First-principles data

r2SCAN+rVV10 shifted to the HSE06 gap predicts that orthorhombic Cr₂Se₂BrCl [Pmm2] has a 589 nm absorption coefficient due to k-conserving transitions of 13 per μm.
r2SCAN+SOC gives rhombohedral Hf₂Co₃Zn [R-3m] a Hf orbital moment for magnetization along the c axis of -0.018 Bohr magnetons, a Zn orbital moment for magnetization along the c axis of 0.001 Bohr magnetons and a m_L(Hf) with spins along the a direction of -0.042 Bohr magnetons.
r2SCAN gives monoclinic Y₃Pd₇Ge₄ [C2/m] an energy above the ground-state hull of 3 meV/atom.
r2SCAN+SOC gives CrPd3 [I4/mmm] a μ_orb of Cr (spins ∥ [110]) of 0.026 Bohr magnetons and a μ_orb of Cr (spins ∥ [1 −1 0]) of 0.020 Bohr magnetons.
r2SCAN+rVV10 with HSE06 band edges gives the F-43m AlP(110)/Im-3 IrSb₃(110) heterojunction a valence band offset ΔE_v (positive if lower in the substrate) of -1.33 eV and a conduction band offset ΔE_c (positive if lower in the substrate) of 0.24 eV.
r2SCAN+U shifted to the HSE06 gap gives Ti4O5 [I4/m] a 589 nm absorption coefficient due to k-conserving transitions of 38 per μm.
r2SCAN+SOC predicts that FeVAsO6 [P42nm] has a Fe orbital moment for magnetization along the c axis of 0.017 Bohr magnetons and a m_L(Fe) with spins along the a direction of 0.014 Bohr magnetons.
r2SCAN+SOC gives rhombohedral Mg₂FeCo₃ [R-3m] a magnetocrystalline anisotropy K of 0.081 MJ/m³, a magnetocrystalline anisotropy energy of 0.010 meV per magnetic atom, a magnetic anisotropy field H_K of 0.19 T, a κ (magnetic hardness) of 0.31 and a theoretical (BH)_max of 132 kJ/m³.
r2SCAN+rVV10 predicts that monoclinic Rb₂ScNpS₄ [P2/m] has a minimum scandium–sulfur bond distance d_min of 2.63 angstrom, a minimum neptunium–sulfur bond distance d_min of 2.79 angstrom and a minimum rubidium–sulfur bond distance d_min of 3.24 angstrom.
HSE06 predicts that the point defect Te(As) in orthorhombic zinc monoarsenide (remark: further charges may be stable) has a (−1/+1) charge transition level above the VBM of 0.84 eV and a (−1/+1) charge transition level below the CBM of 0.06 eV.
r2SCAN predicts that the 193Ir Mössbauer spectrum of MgCoIrSn [F-43m] has an Ir quadrupole splitting of 0.10 mm/s.
r2SCAN+SOC gives orthorhombic MnFe₆Co₅ [Cmmm] a Mn orbital moment for magnetization along the c axis of 0.016 Bohr magnetons and a m_L(Mn) with spins along the a direction of 0.016 Bohr magnetons.
r2SCAN predicts that monoclinic BiAl(BO₃)₂ [C2] (300 K) has a lattice thermal conductivity of 3.5 W/mK, a monoisotopic lattice thermal conductivity of 3.5 W/mK, a lattice thermal conductivity at a grain size of 100 nm of 2.5 W/mK, a thermal diffusivity of the lattice of 1.8 mm²/s and a specific-heat-weighted anharmonic phonon linewidth in percent of frequency of 2.5.
r2SCAN+rVV10 predicts that a Cmcm TiSi₂(010)/Fm-3m ZrN(100) stack (remark: the work of separation and contact potential missed their lab checks) has an ideal work of separation of 2.11 J/m2 and a contact potential difference Φ(film) − Φ(substrate) of 2.82 eV.
r2SCAN predicts that monoclinic Ba₄Pd₂In₃ [C2/m] has a plasma frequency ω_p of 2.12 eV, a root-mean-square Fermi velocity of 3.15 ×10⁵ m/s, a λ × ρ_0 of 39.5 ×10⁻¹⁶ Ω m², a min. plasma freq. of 1.66 eV, an ω_p,max of 2.80 eV and a figure of merit ρλ along the optimal transport axis of 27.2 ×10⁻¹⁶ Ω m².
r2SCAN predicts that tetragonal Ca₂Rh₃AuSn₄ [P-4m2] has an EFG V_zz (Au) of 11.7 ×10²¹ V/m² and an Au-site field-gradient asymmetry parameter of 0.00.
r2SCAN+SOC gives orthorhombic FeAsSe [Pmn2₁] a Fe orbital magnetic moment (spin quantization axis along b) of 0.030 Bohr magnetons and a m_L(Fe) with spins along the a direction of 0.026 Bohr magnetons.
r2SCAN with HSE06 band edges predicts that Nb on U's site in Sr2MgUO6 [P21/c] (in the growth that favours it most) has a formation energy with the Fermi level at midgap of 0.40 eV.
r2SCAN predicts that the 197Au Mössbauer spectrum of tetragonal PuRh₂Au [P4/mmm] has an Au quadrupole splitting of -1.80 mm/s, an EFG V_zz (Au) of -17.0 ×10²¹ V/m² and an Au-site field-gradient asymmetry parameter of 0.00.
r2SCAN+SOC predicts that electrons in rhombohedral Bi₆GeTe₁₀ [R-3m] (remark: The undoped crystal's own electrons and holes change the coefficient by 10 μV/K or more up to 10¹⁹ per cm³ at 300 K, up to 10¹⁹ at 600 K and up to 10²⁰ at 900 K, and the second set's often at heavier doping and lower temperature too. Those values hang on the gap, and on giving electrons and holes the same relaxation time. r2SCAN usually makes a gap too narrow. HSE06 gives these bands a gap of 0.02 eV) has a maximum power factor divided by relaxation time at 300 K of 3.4 ×10¹⁰ W/(m K² s).
r2SCAN+rVV10 with HSE06 band edges predicts that P-6m2 NbN(10-10) on Fm-3m PbS(100) (remark: this method failed a lab check: a barrier's change between two metals on one substrate) has a Schottky barrier to the conduction band of 0.28 eV and a Schottky barrier to the valence band of 0.02 eV.
r2SCAN gives Sr5Pt2Ag2 [Cmce] an EFG V_zz (Pt) of -16.2 ×10²¹ V/m² and a Pt-site field-gradient asymmetry parameter of 0.14.
r2SCAN+U shifted to the HSE06 gap predicts that Ba3Sr5Mo8O24 [P222] has a 589 nm absorption coefficient due to k-conserving transitions of 24 per μm.
r2SCAN gives the 197Au Mössbauer spectrum of tetragonal Sc₃AuC [I4/mcm] an Au quadrupole splitting of -0.57 mm/s, an EFG V_zz (Au) of -5.37 ×10²¹ V/m² and an Au-site field-gradient asymmetry parameter of 0.00.